First-principles data

ωB97M-V/SMD//B3LYP-D4 with 12 explicit outer waters run on reaction [Pt(NH3)2(H2O)2]²⁺ + NH3 ⇌ [Pt(NH3)3(H2O)]²⁺ + H2O in aqueous solution (remark: this method missed its lab check; the method's mean absolute error on like measurements is 1.8 log units) finished: log stability constant (log₁₀ K) at 25 °C = 9.2, standard reaction Gibbs energy at 25 °C = -52.3 kJ mol⁻¹
r2SCAN+rVV10 run on initially clean (10-10) surface of GaN after 1.0 N per nm² have each been replaced by 3 Cl, surface unit cell of 0.99 nm² finished: average Bader charge on added Cl atoms coordinated to 1 Ga = -0.60 e, ⟨d(Cl–Ga)⟩ for added Cl bonded to 1 Ga = 2.147 Å
HSE run on wurtzite ZnO, F replacing O complexed with Cu replacing Zn, charge +1, spin 1/2, about Cs symmetry, nucleus: F with 3 Zn at 2.10 to 2.12 Å, part of the defect, 2.48 Å from the atom with the most spin (remark: in a test radical the isotropic part was over 25% off the all-electron value) finished: principal value of A(¹⁹F) with the smallest magnitude = -8.21 MHz, intermediate-magnitude principal value of the ¹⁹F hyperfine tensor = -16.5 MHz, largest-magnitude ¹⁹F HFC tensor principal component = -17.8 MHz, core-polarization contribution to the isotropic ¹⁹F hyperfine constant = 0.30 MHz
RPBE at r2SCAN's lattice run on β-Si3N4, H interstitial, charge +1, C3 symmetry, local vibrational mode: the 2nd highest of 3, a bend or wag of H across its bond to N, 2-fold degenerate finished: harm. freq. = 1348 cm-1
LDA + Kubo-Greenwood on PBEsol geometries run on cubic nickel silicide NiSi2 in No. 225, silicon atoms randomly occupying nickel lattice sites, 17% of Ni sites, equivalent to 5.8 per 100 total lattice sites, no thermal vibrations, isotropic average (remark: not checked against measurements; a cell changed shape, which a film might not allow) finished: residual electrical resistivity = 70.8 uOhm cm, concentration-normalised residual resistivity of the defects = 12 μΩ cm per % of sites
PBEsol + Boltzmann transport with electron-phonon scattering run on B33 ZrAl, a < c < b (remark: the same calculation in r2SCAN missed its lab check) finished: electrical resistivity due to phonon scattering at 295 K, current along a = 20.2 uOhm cm, electron-phonon resistivity at 295 K along [010] = 56.5 uOhm cm, ρ_ph along the c axis at 295 K = 46.2 uOhm cm, phonon-limited resistivity 3/Tr(σ) at 295 K = 33.8 uOhm cm, carrier mean free path of the electrons at 295 K, as the ρλ product over the electron-phonon resistivity = 3.98 nm
r²SCAN run on 2H-AlN, Al-site vacancy complexed with Sc replacing Al, in the lowest-lying minimum on its diffusion path (remark: a rival form or path lies close; not checked against measurements) finished: relaxation volume in charge state -3 with the Fermi level at the valence band maximum = 11.9 Å3, Ω_rel for q = -3 with E_F at the conduction-band minimum = -8.3 Å3
HSE run on monoclinic ZrO2, zirconium–oxygen divacancy, charge -3, spin 1/2, on the O site with 3 Zr at a mean 2.09 Å, about C1 symmetry, nucleus: Zr with 6 O at 2.05 to 2.27 Å, 3.43 Å from the atom with the most spin (remark: not checked against measurements) finished: quadrupole interaction constant eQV_zz/h for zirconium-91 = -49.6 MHz, asymmetry parameter η = 0.66